DFT results

- the reaction CH2CC* → CH2* + C2* on Al-terminated NiAl(100): RPBE//rev-vdW-DF2 activation barrier from the adsorbed reactant 1.64 eV
- amorphous In-Ga oxide (In:Ga = 2:1), In atom (bonded to 5 O; to 6 O without the defect; 2.33 Å from the defect) at an O vacancy (charge +2; the missing O was bonded to 1 In and 2 Ga; nearest metals Ga at 2.1 Å, Ga at 2.2 Å, In at 2.3 Å, Ga at 3.2 Å and In at 3.5 Å): r2SCAN meta-GGA (remark: not checked against measurements; a learned potential made the glass; without the cell's charged background, about 0.2 eV higher per unit of positive charge; with the core hole its sign may differ) initial-state In 1s binding-energy shift (relative to its element's mean in the defect-free film) 0.11 eV, initial-state In 1s binding-energy shift (relative to the same atom without the defect) 0.34 eV
- tetragonal O$_4$SiZr [I4$_1$/amd], substitutional niobium impurity at the zirconium site: HSE06 hybrid DFT distance from the Nb atom to its nearest neighbour, O (charge +1) 2.05 Å, displacement of the Nb atom from the lattice site (charge +1) 0.00 Å, distance from the Nb atom to its nearest neighbour, O (charge 0) 2.14 Å, displacement of the Nb atom from the lattice site (charge 0) 0.00 Å
- gas-phase ligand-exchange reaction In(C$_2$H$_5$)(CH$_3$)$_2$ + Zn(C$_2$H$_5$)$_2$ → In(C$_2$H$_5$)$_2$(CH$_3$) + Zn(C$_2$H$_5$)(CH$_3$): ωB97X-D3(BJ) In-C distance (new bond in the first product) 2.16 Å, In-C Mayer bond order (new bond in the first product) 0.98, Hirshfeld charge on the In in the first product 0.58 e, Zn-C distance (new bond in the second product) 1.94 Å, Zn-C Mayer bond order (new bond in the second product) 1.01, Hirshfeld charge on the Zn in the second product 0.48 e
- HfZrO4 [Pc], interstitial O, net spin 0 μB at charge +2 and 1 μB at charge +1, in a metastable form at charge +1: r2SCAN meta-GGA (remark: one charge is never the lowest (negative U); the host also self-traps holes; such energies were too low in their lab check) vertical photoionization energy (hole release from charge +2) 3.88 eV
- MoBr4 adsorbed on Mo(110) precovered with 10.7 CO per nm², 1.12 nm² cell: rev-vdW-DF2 (remark: this method missed its lab check on clean surfaces; it may split as it lands; a ligand has nearly left the adsorbed molecule; an adsorbed state may be short-lived; it binds differently on the clean surface) change in adsorption energy from the clean surface (positive if weaker) 4.51 eV
- wurtzite GaN with Zn on 8.33% of the cation sites and Zr on 8.33% of the cation sites, (0001) film at 0% biaxial strain, one quasi-random Ga40Zn4Zr4N48 cell, uniform polarization reversal through the layered hexagonal structure: DFT-LDA (remark: not checked against measurements) switching barrier 445.3 meV per formula unit, energy of the reversed state relative to the start, with the dopants left in place -0.5 meV per formula unit, spontaneous polarization (half the charge switched along c) 128.9 μC/cm²
- the first transition state in the aqueous cleavage of the Si-C bond of Si(OH)F2-CH2SiH3 (a cluster model of SiC or SiCO) by water (helped by ethylenediamine), 3 further explicit waters, etchant at 1 mol/L, associative path; at this point: Si-O forms and H transfer: B3LYP-D4/C-PCM Si-C distance (bond to the leaving group) 1.837 Å, magnitude of the imaginary frequency 58 cm-1, Si-O distance (forming bond) 2.578 Å, angle between the forming bond and the bond to the leaving group 83 degrees
- pristine monoclinic HfO$_2$(001), surface Hf atom (bonded to 4 O, and to 2 Cl of the adsorbate; 0.8 Å below the adsorbate-free surface's top heavy atom) beside intact adsorbed BCl3, surface coverage 0.95 nm⁻²: r2SCAN ΔSCF on r2SCAN+rVV10 geometries (remark: its lab check passed, but had no case like this; the surface is metastable, as it has a lower form; at best metastable, as a reacted form is lower; a bond of the surface opens; less sure for a transition metal in a compound) core-level Hf 4f7/2 binding-energy shift (relative to the substrate's own line) 0.32 eV, initial-state part of the Hf 4f7/2 shift (relative to the substrate's own line) 0.19 eV, final-state (screening) part of the Hf 4f7/2 shift (relative to the substrate's own line) 0.13 eV
- H$_2$O$_2$/(2×1)-O/W(110) with half a monolayer of threefold-site O, molecular adsorption, coverage 0.88 nm⁻²: r2SCAN+rVV10 (remark: at best metastable, as a reacted form is lower in r2SCAN+rVV10) net Bader charge on the adsorbate 0.03 e, work function change on adsorption -0.73 eV
- initially clean Si(100)-p(2×2) buckled-dimer surface with F at a coverage of 13.5 × 10¹⁴ cm⁻², one impact of a neutral 50 eV Ar atom, θ$_i$ = 0°, aim point 0.1 Å off the centre of the largest gap between the top atoms, impact parameters 1.44 Å to F (0.5 Å below the top) and 0.89 Å to Si (3.5 Å below the top), T = 0 K, depth zero at the host's topmost atom and positive inward: r2SCAN molecular dynamics (remark: one trajectory, not a mean) kinetic energy of the projectile (at 26.8 fs) 41.33 eV, kinetic energy of the projectile (at 31.4 fs) 37.46 eV, kinetic energy of the projectile (at 39 fs) 11.86 eV, kinetic energy of the projectile (at 95.3 fs) 0.30 eV, kinetic energy of the projectile (at 221.3 fs) 0.44 eV, kinetic energy of the projectile (at 347.3 fs) 0.24 eV
- Sn at the Ir Σ3 (111)[1$\bar{1}$0] symmetric tilt GB (fcc), area per solute atom of 0.77 nm²: RPBE (remark: the same calculation in r2SCAN missed its lab check) segregation energy from a substitutional site in bulk Ir (negative if bound) (most stable site) -0.10 eV